With PET-MAD-S 1.6 (machine-learned potential), we obtain for Al substituting for Sn (4-fold site) in SnCSi (space group P3m1) (1 in 8) a substitution energy E$_{sub}$ of -1.21 eV.
With DFT (r2SCAN), we obtain for a (100) slab of RuNiGe$_{2}$ (space group #4) (d$_{slab}$ = 4.8 Å) (remark: doubtful: it includes the strain energy of another functional's geometry) an E$_{surf}$ of 1.47 J m-2.
With DFT-PBE, we obtain for ordered Cd$_{0.25}$Mg$_{0.25}$Zn$_{0.5}$Se (space group #111) an isotropic aggregate V$_{P}$ of 4.072 km s⁻¹, an aggregate shear-wave velocity V$_{S}$ of 2.072 km s⁻¹ and a Debye characteristic temperature from elastic data of 233.7 K.
Calculations on a (110) slab of Al$_{3}$PN$_{2}$ (space group #36) (d$_{slab}$ = 15.1 Å) with DFT-PBE yield a valence band maximum below the vacuum level of 5.67 eV.
Calculations on silver subfluoride (Ag$_{2}$F) (space group #164) with DFT (LDA) (remark: doubtful: it includes the strain energy of another functional's geometry) yield a formation enthalpy of -0.71 eV atom⁻¹. Measurements on it find a formation enthalpy of -211 kJ/mol (298.15 K).
Calculations on In2Al5Ga3N10 (space group Pm) with AM05 (remark: doubtful: it includes the strain energy of another functional's geometry) yield a formation energy referenced to the R$\bar{3}$m phases of InAl$_{4}$N$_{5}$ and InGa$_{4}$N$_{5}$ of 16.18 meV/atom.
With DFT (LDA), we obtain for a (11$\bar{2}$0) slab of ordered Sc$_{0.25}$In$_{0.25}$Al$_{0.5}$N (space group #156) (d$_{slab}$ = 5.0 Å) a conduction band minimum below the vacuum level of 3.88 eV.
Calculations on a (100) slab of TiW (space group #65) (d$_{slab}$ = 6.3 Å) with DFT (r2SCAN) yield a work function of 3.82 eV.
Calculations on the (100) surface of MgZn (space group Pmmn) (9.3 Å film) with DFT-PBE yield a work function of 3.49 eV.
Calculations on a (10$\bar{1}$0)-oriented slab of zirconium(III) nitride (about 8 Å thick, with arsenic in place of the outermost nitrogen) with DFT (r2SCAN) yield a density of electronic states g(E) within roughly 0.2 eV on either side of the Fermi level of 0.398 states/eV per atom.
Calculations on a neutral missing Zn atom in ordered Mg$_{0.5}$Zn$_{0.5}$GeO$_{3}$ (space group #146) (40 atoms per supercell, pure elements as reference) with AM05 (remark: doubtful: it includes the strain energy of another functional's geometry) yield a defect formation enthalpy ΔH$_{f}$ of 6.24 eV.
Calculations on the (100) surface of GeSiO4 (space group P-421m) (8.6 Å film) with DFT (LDA) yield a conduction band minimum below the vacuum level of 5.76 eV.
Calculations on O-site F in rutile titanium(IV) oxide (space group #136) (1 of 16 replaced) with AM05 (remark: doubtful) yield a total spin magnetic moment of the cell of 0.280 μB and a maximum spin magnetic moment on a single atom of 0.049 μB.
With DFT-PBE, we obtain for Bi2TiAlO6 (space group I4mm) (remark: doubtful: it includes the strain energy of another functional's geometry) a formation energy referenced to the P4mm phases of BiAlO$_{3}$ and BiTiO$_{3}$ of 7.984 meV/atom.
With MACE-MPA-0 (machine-learned potential), we obtain for a (110) slab of α-thorium disilicide (d$_{slab}$ = 5.8 Å) an E$_{surf}$ of 1.01 J m-2.
With MEAM (force field), we obtain for the (0001) surface of CoNi2 (space group P-3m1) (6.0 Å film) an E$_{surf}$ of 1.58 J m-2.
With DFT-PBE, we obtain for Se-site I in a sheet of hafnium(IV) selenide (-0.8% in-plane biaxial strain, 1 in 24 substituted) (remark: doubtful) a work function of 4.93 eV.
Calculations on Cl-site Te (site 1 of 3) in niobium(IV) chloride (space group #12) (1 of 24 replaced) with vdW-DF-cx yield a total spin magnetic moment of the cell of 1 μB and a maximum spin magnetic moment on a single atom of 0.339 μB.
With DFT (r2SCAN), we obtain for a (001) slab of KAgSiO$_{3}$ (space group #15) (d$_{slab}$ = 7.5 Å) a valence band maximum below the vacuum level of 5.40 eV.
Calculations on a freestanding sheet of carbon (space group #166) (layer count 3) with LAK yield a valence band maximum below the vacuum level of 4.27 eV. In experiments on C (graphene, P6/mmm), the ionisation energy is 4.6 eV (monolayer).
With DFT-PBEsol, we obtain for a (010) slab of MoFeP (space group #62) (d$_{slab}$ = 5.5 Å) (remark: doubtful) a work function of 4.67 eV.
Calculations on ordered Ta$_{0.5}$Nb$_{0.5}$C (space group #12) with DFT-PBE yield a density of electronic states g(E) within roughly 0.4 eV on either side of the Fermi level of 0.315 states/eV per atom.
With PBE+D3(BJ), we obtain for a freestanding sheet of ordered WSe$_{0.5}$Te$_{1.5}$ (space group #6) (layer count 2) a nearest-neighbor distance averaged over all atoms of 2.672 Å, a distance between the outermost atomic planes of 10.98 Å and an average interlayer spacing of 6.929 Å.
Calculations on C-site N in Sr$_{2}$Sc$_{2}$CAs$_{2}$ (space group #187) (1 of 4 replaced) with DFT (LDA) (remark: doubtful: it includes the strain energy of another functional's geometry) yield a substitution energy E$_{sub}$ of -3.75 eV.